r2SCAN+rVV10 predicts that the etch step (*Ge)2(*GeH)GeF + HF(g) + H2O(g) → (*Ge)(*GeH)GeF2 + *GeH + H2O(g) (HF breaking the Ge-Ge back bond, with H2O as the proton's relay) on Ge(100)-(2×1), with one H on each dimer atom (1.28 nm² cell) has a lower bound on the transition state's imaginary frequency of 811 cm-1. HSE06 gives O-vacancy defect in a sandwich of Pt(111), amorphous ZrO2 and Pt(111) (in a-ZrO2, 9.6 Å from the outermost atomic plane of the electrode at interface 1, coordinated by 4 Zr, 9.9×10¹³ cm⁻²) (remark: one site in one model; includes a wider rearrangement of the stack; a lone defect's would differ; run without spin; not checked against measurements) a formation energy at the electrode's Fermi level (against O2 molecules) of 1.95 eV, a scavenging energy to move this site's O into the electrode (negative if favourable) (between the electrode's inner atoms) of 2.84 eV and an energy to move this site's O to the nearer interface (negative if favourable) of 0.56 eV. r2SCAN gives an O atom (bonded to 2 In and 1 Zn; 1.58 Å from the defect) at interstitial H (charge +1; as a hydroxyl; nearest metals In at 2.5 Å, In at 2.7 Å, In at 2.8 Å, Zn at 2.8 Å and In at 2.9 Å) in non-crystalline In–Ga–Zn oxide with [In]:[Ga]:[Zn] = 2:1:2 (remark: such values missed their lab check; a learned potential made the glass; includes a lasting rearrangement of the glass; the sign means little, as η is near 1) a quadrupole coupling C_Q of ¹⁷O of 4.61 MHz and a field-gradient asymmetry η of 0.95. rev-vdW-DF2 predicts that the reaction MoH2(EtCp)2* + O* → MoH2(cyclo[C(CH2CH2)CHCHCHCH])(EtCp)* + OH* on Mo(110) (remark: this method puts whole depositions too far uphill) has a reaction energy (each species adsorbed separately) of 0.64 eV. r2SCAN+rVV10 gives β-phase Si3N4(0001) with 6.0 NH2 and 6.0 NH per square nanometre and WCl5 adsorbed on it (coverage 0.67 × 10¹⁴ cm⁻², molecular state) (remark: not checked against measurements) an adsorption energy (negative if bound) of -1.59 eV. rev-vdW-DF2 gives CH3O_ad → HCHO_ad + H_ad on TiSi2(021) (C49 phase, Si termination, axes b > c > a) (remark: not checked against measurements; the surface itself rearranges) a reaction energy (each species adsorbed separately) of 0.40 eV. HSE06 on r2SCAN+rVV10 geometries gives Ruddlesden-Popper Sr2TiO4 ((001) film clamped to the lattice of SrRuO3, space group I4/mmm) (remark: not checked against measurements) a computed band gap of 3.50 eV. B2GP-PLYP-D3(BJ)//ωB97X-D3(BJ) gives the gas-phase DEA reaction TaHF2 + e⁻ → TaHF + F⁻ (remark: not checked against measurements; a ground state's spin is unsure) a thermochemical threshold energy at 0 K of 3.62 eV. r2SCAN gives ZrO2:Sc (Pca2₁, 18.8% cation-site substitution, 4.69% of O sites vacant for charge balance) (fully relaxed, one Zr26Sc6O61 SQS, lowest unconstrained polarization switching pathway found for 32 f.u.) (remark: not checked against measurements; a more distorted form of the stress-free polar phase is lower) a switching barrier of 14.0 meV per formula unit. r2SCAN predicts that Pca2₁ ZrO2 ((011) thin film under +1% biaxial strain) (remark: not checked against measurements) has a mean static permittivity (at fixed strain) of 26.9, a static permittivity normal to the film (at fixed strain) of 28.8, a mean optical permittivity of 5.03, a static permittivity along the long axis a (at fixed strain) of 22.5, a static permittivity along b (at fixed strain) of 29.1 and a static permittivity along the polar axis c (at fixed strain) of 29.2. PBE0-D3(BJ)//ωB97X-D3(BJ) gives the gas-phase dissociative ionization e⁻ + CoCp(CNMe) → Co(CNMe)⁺ + Cp + 2 e⁻ (CNMe: methyl isocyanide) (remark: not checked against measurements) a thermochemical threshold energy at 0 K of 9.43 eV. HSE06 on r2SCAN geometries gives an O atom (bonded to 1 In and 2 Ga; 3.91 Å from the defect) at an O vacancy holding one H (charge +1; as H on metal; the missing O was bonded to 2 In and 1 Ga; nearest metals Ga at 1.7 Å, In at 2.1 Å, Zn at 3.3 Å, In at 3.4 Å and In at 3.6 Å) in low-density amorphous structure of InGaZnO4 at 4.75 grams per cubic centimetre (remark: such values missed their lab check; a learned potential made the glass; includes a lasting rearrangement of the glass) a quadrupole coupling C_Q of ¹⁷O of 3.94 MHz. HSE06+rVV10 on r2SCAN+rVV10 geometries predicts that single Ni adatom on a free-standing pristine 1H-MoTe2 monolayer (remark: not checked against measurements) has a barrier to pass through the sheet from where it lands of 0.28 eV. a collision-limit estimate on CCSD(T)//PBE0-D3(BJ) predicts that the gas-phase reaction HfI(OMe)3 → HfI(OMe)2 + OMe (remark: not checked against measurements) has a log10 of an upper bound on the high-pressure rate constant in s⁻¹ (200 °C) of -36.7, a log10 of an upper bound on the high-pressure rate constant in s⁻¹ (300 °C) of -26.9 and a log10 of an upper bound on the high-pressure rate constant in s⁻¹ (400 °C) of -19.9. r2SCAN+rVV10 gives a free-standing θ-Al2O3(001) slab (C2/m) with 6 cation layers (indexed on a 11.8 × 2.9 × 5.6 Å cell, 2×1 cell, with 2 × (O replaced by NH) on each face per 34 Å² cell) (remark: not checked against measurements) a surface stress along the cell's 5.81 Å edge (positive if tensile) of 2.33 N/m, a surface stress perpendicular to the cell's 5.81 Å edge (positive if tensile) of 1.44 N/m and a magnitude of the shear surface stress along the cell's 5.81 Å edge of 0.69 N/m. transition-state theory on r2SCAN+rVV10 predicts that the reaction MoHOBr2* + H2 → MoH2OBr* + HBr on Si(100)-(2×1), with one H on each dimer atom, carrying the product of MoO2Br2 → MoOBr2(H)* + O* (with what it took from the surface in brackets) (10 Pa gas pressure, 1.18 nm² cell) (remark: not checked against measurements) has a log10 of the net rate per site in s⁻¹, ignoring competing reactions (150 °C) of -6.9, a log10 of the net rate per site in s⁻¹, ignoring competing reactions (250 °C) of -5.1, a log10 of the net rate per site in s⁻¹, ignoring competing reactions (350 °C) of -3.9 and a log10 of the net rate per site in s⁻¹, ignoring competing reactions (450 °C) of -3.0. HISS gives the F_O defect in a-In-Ga-Zn-O with a cation ratio of In:Ga:Zn = 4:1:1 (oxygen site, original nearest neighbors: Ga 2.07 Å, In 2.18 Å, In 2.19 Å, In 2.20 Å) (remark: a learned potential made the glass; not checked against measurements; one site in one model) a reaction energy of filling the O vacancy (negative if favourable) (from ½F2, charge +2 when empty and +1 when filled, Fermi level at the conduction band minimum) of -4.88 eV. rev-vdW-DF2 gives COOH/Ir(211) a net Bader charge on the adsorbate of -0.33 e, a work function change on adsorption (one adsorbate per 1.09 nm²) of -0.45 eV and a highest harmonic wavenumber of the adsorbate of 3502 cm-1. r2SCAN+rVV10 predicts that Hf0.5Zr0.5O2:Y (Pca2₁, 6.25% cation-site substitution, 1.56% of O sites vacant for charge balance) ((111) film, +3% biaxial strain, one Hf15Zr15Y2O63 SQS) (remark: not checked against measurements) has a mean static permittivity (at fixed strain) of 29.7, a static permittivity normal to the film (at fixed strain) of 28.2, a mean optical permittivity of 4.79, a static permittivity along the long axis a (at fixed strain) of 21.6, a static permittivity along b (at fixed strain) of 30.3 and a static permittivity along the polar axis c (at fixed strain) of 37.0. r2SCAN+rVV10 predicts that the band of the Hf-Cl stretch of Cl bonded to Hf (mixed with the skeletal bend at Hf bonded to three Cl and three O; skeletal bend at Hf bonded to Cl and six O; one mode per cell) at the reacting site before the step O-H* + O-HfCl3* → (O)2HfCl2* + HCl (earlier: HfCl4 binds at O-H and loses Cl as HCl) on hydroxyl-terminated monoclinic HfO2(-111) with 2.3 terminal and 2.3 bridged OH per nm² (cell area 1.3 nm²) (remark: such values missed their lab check in r2SCAN+rVV10; less sure, as it couples to atoms that were held) has a harmonic wavenumber of 360 cm-1 and a harmonic wavenumber with D in place of H of 358 cm-1. r2SCAN ΔSCF on r2SCAN+rVV10 geometries predicts that an O atom (bonded to 2 H, and to Ta of the surface) of intact adsorbed H2O on distorted, bare (100) slab of cubic TaN (0.65 nm⁻² coverage) (remark: its lab check passed, but had no case like this; the thin slab distorts; the surface is metastable, as it has a lower form; the slab is probably too thin, so it may be 0.4 eV off; at best metastable, as a reacted form is lower) has a core-level O 1s binding energy (from the Fermi level, calibrated to one measured line) of 534.62 eV. RPBE ΔSCF on r2SCAN+rVV10 geometries predicts that a Hf atom (in C13H17HfO; bonded to O and 10 C, and to 2 Ru of the surface) of reacted Hf(MeCp)2Me(OMe) (split into C13H17HfO (on Ru) and CH3 (on Ru)) on bare (0001)-oriented ruthenium surface (0.63 nm⁻² coverage) (remark: its lab check passed, but had no case like this; its calibration, in a metal, may not carry over; other products may be lower; less sure for a transition metal in a compound) has a core-level Hf 4f7/2 binding energy (from the Fermi level, calibrated to one measured line) of 15.65 eV. r2SCAN + dilute-defect thermodynamics with r2SCAN vibrations predicts that antisite Al on the vanadium sublattice in tetragonal VAl3 (I4/mmm, #139) (D0_22 structure) (remark: not checked against measurements; uses lower magnetic states in which it wasn't relaxed) has a log10 of the equilibrium concentration per lattice site at 400 °C (stoichiometric crystal) of -14.1, a log10 of the equilibrium concentration per lattice site at 400 °C (0.2 at.% excess Al) of -4.6 and a log10 of the equilibrium concentration per lattice site at 400 °C (0.2 at.% excess V) of -21.2. HSE06 predicts that a F dopant on an O site complexed with a Ge dopant on a Si site in α-quartz SiO2 (P3_221, #154) (charge 0, spin 1/2, about C1 symmetry, nucleus: O with 2 Si at 1.62 Å, 3.24 Å from the atom with the most spin) has a net p spin on the atom (in its PAW sphere) of 0.008 electrons. HSE06 on r2SCAN geometries predicts that a Ga atom (bonded to 4 O; 3.95 Å from the defect) at an O vacancy (charge +2; the missing O was bonded to 2 In and 2 Zn; nearest metals Zn at 2.3 Å, In at 2.5 Å, Zn at 2.6 Å, In at 3.1 Å and In at 3.3 Å) in amorphous In-Ga-Zn oxide (In:Ga:Zn = 4:2:3) (remark: such values missed their lab check; a learned potential made the glass) has a quadrupole coupling C_Q of ⁷¹Ga of 19.2 MHz. rev-vdW-DF2//r2SCAN+rVV10 gives the reaction Rh(hfac)3* → Rh(hfac)3(g) at the added Rh atom (originally bonded to 3 Rh) on Rh(111) with an adatom (1.55 nm² cell) (remark: not checked against measurements; a state may be metastable; crowded by its periodic images; its electronic state is in doubt; r2SCAN+rVV10's magnetism here may be an artefact) a desorption energy of the etch product of 3.16 eV. rev-vdW-DF2 predicts that Cp-covered Ni(111) (surface cell area 0.85 nm²) (remark: not checked against measurements) has a mean formation energy per adsorbate (1.2 per nm², against CH4(g) and H2(g)) of 4.16 eV, a mean formation energy per adsorbate (2.4 per nm², against CH4(g) and H2(g)) of 4.37 eV and a mean formation energy per adsorbate (3.5 per nm², against CH4(g) and H2(g)) of 4.58 eV. HSE06 gives oxygen vacancy near the a-Al2O3/a-InGaZn4O7 interface (0.2 Å from interface 2 in a-InGaZn4O7, coordinated by 1 Al, 1 In and 1 Zn) (remark: one site in one model) a net spin moment (charge state 0) of 0.00 μB and a shortest distance across the vacancy, Zn-In (charge state 0) of 2.60 Å. one-shot HSE06 on r2SCAN+rVV10 orbitals and geometries gives an unsupported 8-cation-layer (101) slab cleaved from ferroelectric o-Hf0.5Zr0.5O2 (Pca21) (polar c axis, alternating Hf/Zr planes, 1 × (F⁻ added to the positive face, O → F on the negative face) per 37 Å² surface cell) (remark: not checked against measurements) a surface energy (mean of both faces, relative to the crystal and free HF and H2O at 0 K) of 0.97 J/m2, an energy relative to the bulk monoclinic (P21/c) phase and free HF and H2O at 0 K of 343.8 meV per cation, an energy of the crystal that it was cut from relative to the bulk monoclinic (P21/c) phase of 66.1 meV per cation, an energy change from the bare film (per pair of charges put on the faces, taking up HF and giving off H2O, negative if favorable) of -3.841 eV and a change in ionisation energy from the bare film (from the bulk band edge, mean of both faces) of 0.62 eV. CCSD(T)//ωB97X-D3(BJ) gives the vapor-phase elimination of atomic F from MoF5Cl to give MoF4Cl (remark: not checked against measurements; some of this molecule's thresholds have a large triples correction) a bond dissociation energy at 0 K of 3.39 eV. PBEsol (partly with r2SCAN force constants) + T-matrix and Boltzmann transport gives Hf on B's site in cubic BAs (F-43m) (charge +1, Hf relaxed off the site, no free-carrier scattering, 1e20 defects/cm³) (remark: the same calculation in r2SCAN missed its lab check on dopants that give free carriers; from a small supercell, whose images affect the defect strongly) a mean phonon-defect scattering rate from the mass change alone (1.5 THz) of 1.9 ns⁻¹, a mean phonon-defect scattering rate from the mass change alone (2 THz) of 10 ns⁻¹, a mean phonon-defect scattering rate from the mass change alone (3 THz) of 250 ns⁻¹, a mean phonon-defect scattering rate from the mass change alone (4 THz) of 73 ns⁻¹, a mean phonon-defect scattering rate from the mass change alone (6 THz) of 39 ns⁻¹ and a mean phonon-defect scattering rate from the mass change alone (8 THz) of 58 ns⁻¹. HSE06 gives Cl-doped amorphous In-Zn-O (one Cl_O, In:Zn = 2:1) (site average) (remark: a learned potential made the glass; not checked against measurements) a reaction energy of filling the O vacancy (negative if favourable) (from ½Cl2, charge +2 when empty and +1 when filled, Fermi level at the conduction band minimum) of -1.28 eV.